Computed values

Formula	System	Functional	Remark	Result
N2 on the bare Ta-terminated θ-TaN(0001) surface	not dissociated, surface concentration 1.12E14 cm-2	RPBE	the same calculation in r2SCAN+rVV10 missed its lab check; the surface is metastable, as it has a lower form	adsorption energy (negative if bound) -1.98 eV
S on the Ni site at the coincidence interface between NiAl(110) and O-terminated α-quartz SiO2(0001)	solute at an Ni site, 1.6 Å from the interface plane, 1.74 nm² of interface per solute atom, matching 15:8 surface unit cells, rotated 30°, SiO2 at 2.9% and 0.8% strain	r²SCAN	not checked against measurements; an idealized interface, with no sites tried inside the SiO2; the partner has distorted	segregation energy from a substitutional site in bulk NiAl (negative if bound) -3.81 eV
a-Si3N4 surface bearing 4.3 NH2 groups and 4.3 NH groups per nm²	reaction [C4H7O2]* + MoO2Cl2 → Cl* + [C4H7O2]MoO2Cl at a full inhibitor layer of butanoic acid (bound by nPrCOOH + NH2* → C4H7O2* + NH3; 4.3 per nm²), 1.16 nm² surface unit cell, gas-phase pressure of 10 Pa	transition-state theory on r2SCAN+rVV10	not checked against measurements; a higher saddle may lie on the way; from a constrained structure, not a true saddle; its edge-sharing tetrahedra may be unusually reactive; one patch of a glass that a learned potential made; other bonds change too; the slab has a lower form; the true top may be higher; with estimated vibrations	log10 of the net rate per site in s⁻¹, ignoring competing reactions (250 °C) -23.5; log10 of the net rate per site in s⁻¹, ignoring competing reactions (400 °C) -18.3; log10 of the net rate per site in s⁻¹, ignoring competing reactions (550 °C) -15.0
interstitial B at the Al3Sc(111)/Ta-terminated WC-type TaN(0001) interface	solute coverage 1 atom per 0.87 nm², 1:4 coincidence cell, 0° rotation, TaN strained -1.6% and -1.6%	r²SCAN	this method missed its lab check; an idealized interface, with no sites tried inside the TaN; the host has moments that may be an artifact; the conductor would break within itself first	Rice-Wang change in the work of separation per solute atom (negative if embrittling) (solute on the Al3Sc fracture surface) -0.11 eV; change in the work of separation per area (solute on the Al3Sc fracture surface) -0.02 J/m²